* Hf0.5Zr0.5O2:Be (6.25 cat%) in the monoclinic P21/c phase with compensating V_O on 3.12% of sites, unstressed, disorder represented by a single Hf15Zr15Be2O62 quasirandom cell: r2SCAN+rVV10 effective coordination of Be atoms 3.0, mean interatomic distance from Be to its bonded neighbors 1.560 Å, effective coordination of Hf atoms 6.6, mean interatomic distance from Hf to its bonded neighbors 2.123 Å, effective coordination of Zr atoms 6.5, mean interatomic distance from Zr to its bonded neighbors 2.131 Å
* monoclinic (P21/c) HfO2 with Be on 3.12% of the cation sites and compensating vacancies on 1.56% of the O sites, clamped to the polar phase's (001) plane at 0% biaxial strain, in its own lowest orientation, one quasi-random Hf31BeO63 cell: r2SCAN+rVV10 effective coordination of Be atoms 3.0, mean interatomic distance from Be to its bonded neighbors 1.571 Å, effective coordination of Hf atoms 6.6, mean interatomic distance from Hf to its bonded neighbors 2.124 Å, effective coordination of O atoms 3.3, mean interatomic distance from O to its bonded neighbors 2.096 Å
* monoclinic (P21/c) ZrO2 with Be on 3.12% of the cation sites and compensating vacancies on 1.56% of the O sites, clamped to the polar phase's (111) plane at +2% biaxial strain, in its own lowest orientation, one quasi-random Zr31BeO63 cell: r2SCAN+rVV10 effective coordination of Be atoms 3.0, mean interatomic distance from Be to its bonded neighbors 1.562 Å, effective coordination of Zr atoms 6.6, mean interatomic distance from Zr to its bonded neighbors 2.140 Å, effective coordination of O atoms 3.2, mean interatomic distance from O to its bonded neighbors 2.108 Å